DFT (r2SCAN) gives the (001) face of CaNi$_{4}$Si$_{2}$ [#136] (3.6 Å film) a work function of 3.70 eV.

DFT (LDA) gives the (110) face of VCr$_{2}$Mn$_{3}$ [#123] (9.9 Å film) a work function of 5.03 eV.

hybrid DFT (HSE06) predicts that the (100) face of Sc$_{4}$SbTe$_{3}$ [#139] (11.6 Å film) has a work function of 3.38 eV.

DFT-PBEsol gives a (110) surface slab of CaScAu$_{4}$ (about 10 Å thick, with Ag for the outermost Au) a work function of 3.57 eV.

DFT (r2SCAN) predicts that the (10$\bar{1}$0) face of BaRh$_{2}$In [#166] (6.7 Å film) has a work function of 3.21 eV.

HISS predicts that $\mathrm{Cl_{S}}$ (next to 2 Mo and 1 V) in a sheet of MoVS$_{4}$ (1 in 24) (remark: doubtful) has a work function of 6.18 eV.

DFT (LDA) gives the (10-10) surface of Y3Rh2NiIn3 [P-62m] (12.8 Å film) a work function of 3.14 eV.

DFT-PBEsol predicts that the (010) face of ReFeP [#62] (7.5 Å film) has a work function of 4.96 eV.

MGGAC gives the (110) face of Ta$_{2}$VFe [#123] (6.5 Å film) (remark: doubtful) a work function of 4.75 eV.

HSEsol predicts that the (110) face of ZrTiPdIn [#99] (10.6 Å film) has a work function of 4.11 eV.

WC predicts that the (010) surface of Sr2Ga2Al [C2/m] (9.2 Å film) has a work function of 2.54 eV.

DFT-PBEsol gives a (100) film of Ta8Pd (about 10 Å thick, with Ti for the outermost Ta) a work function of 3.37 eV.

PBEsol+SOC gives the (110) surface of Fe4GaAl5 [P4/mmm] (4.1 Å film) a work function of 4.42 eV.

DFT-PBEsol gives the (100) face of Fe$_{4}$CoPt$_{3}$ [#139] (5.6 Å film) a work function of 5.01 eV.

DFT (r2SCAN) gives the (110) face of Mg$_{8}$Pt$_{2}$Bi$_{3}$ [#65] (15.3 Å film) a work function of 3.43 eV.

hybrid DFT (HSE06) gives the (0001) surface of Ti2TaMo2 [R-3m] (9.2 Å film) a work function of 3.49 eV.

rev-vdW-DF2 predicts that a (11-20) film of HfTe (about 7 Å thick, with S for the outermost Te) has a work function of 3.66 eV.

DFT (r2SCAN) gives the (001) face of Hf$_{4}$S [#13] (5.7 Å film) a work function of 3.37 eV.

hybrid DFT (HSE06) predicts that the (110) surface of AuCuSi [F-43m] (8.1 Å film) (remark: doubtful) has a work function of 4.64 eV.

DFT (r2SCAN) gives the (10$\bar{1}$0) face of Ta$_{3}$Nb$_{3}$Pt$_{2}$ [#155] (8.4 Å film) a work function of 4.05 eV.

hybrid DFT (HSE06) gives the (100) surface of Pt2NiZn [I4/mmm] (3.9 Å film) (remark: doubtful) a work function of 4.95 eV.

hybrid DFT (HSE06) gives the (010) face of plutonium [#70] (9.7 Å film) a work function of 3.09 eV.

HISS predicts that a (10$\bar{1}$0) surface slab of CsMo$_{3}$Te$_{3}$ (about 9 Å thick, with Na for the outermost Cs) (remark: doubtful: the k-mesh, or the interpolation on it, may be too coarse) has a work function of 4.18 eV.

DFT (r2SCAN) predicts that a (110) surface slab of SrCaAg$_{2}$ (about 11 Å thick, with Y for the outermost Ca) has a work function of 2.75 eV.

mBEEF predicts that the (11$\bar{2}$0) face of ScCrAs$_{2}$ [#166] (5.6 Å film) has a work function of 4.53 eV.

DFT (r2SCAN) predicts that a (100) surface slab of BaIn$_{3}$Bi (about 7 Å thick, with Al for the outermost In) has a work function of 3.52 eV.

DFT (LDA) gives the (11$\bar{2}$0) face of LaIrZn [#187] (4.3 Å film) a work function of 3.26 eV.

PBEsol+SOC gives the (110) face of CrMnIrSi [#216] (4.1 Å film) a work function of 4.48 eV.

DFT (r2SCAN) predicts that the (11-20) surface of Zr3TiAs4 [P3m1] (7.5 Å film) has a work function of 4.12 eV.

DFT-PBEsol gives the (110) face of CoCr$_{2}$Se$_{4}$ [#12] (6.8 Å film) (remark: doubtful) a work function of 4.93 eV.

hybrid DFT (HSE06) gives the (110) face of Ti$_{3}$Pd$_{2}$ [#123] (6.0 Å film) a work function of 3.85 eV.

DFT (r2SCAN) gives the (001) face of YNiAl$_{3}$ [#62] (15.8 Å film) a work function of 2.93 eV.